Calculated properties

Crystal	Case	Theory	Remark	Result
bilayer of a-SiO2 on top of a-InGaZnO4	In atom (bonded to 5 O at 2.01 to 2.15 Å; 3.8 Å from the defect's centre; 4.8 Å into the amorphous InGaZnO4 from the interface) at interstitial O (charge 0; 3.2 Å into the amorphous InGaZnO4 from the interface) in a stack	r²SCAN ΔSCF on HSE06 geometries	atoms' shifts narrowly missed their lab check; one small model of the interface; includes a wider rearrangement of the stack	In 3d CLS vs. mean BE inside defect-free a-InGaZnO4 -0.14 eV
amorphous oxide with a metal composition of In:Ga:Zn = 5:1:6	In atom (with a share of the trapped electrons; neighbours O at 2.11, 2.14, 2.20 and 2.38 Å; nearest metal Ga at 2.75 Å; 5.27 Å from the defect) at interstitial H (charge -1; as a hydroxyl; nearest metals Zn at 2.4 Å, Zn at 2.4 Å, Zn at 2.4 Å, Ga at 2.6 Å and In at 2.7 Å)	r²SCAN ΔSCF	not checked against measurements; a learned potential made the glass; it may ionize in a larger cell; metals trap two of the electrons, and in HSE06 such forms are almost never as stable as charge +1; includes a lasting rearrangement of the glass; without the cell's charged background, about 0.2 eV higher per unit of positive charge	In 3d core-level binding energy shift relative to the In average in the defect-free film -0.52 eV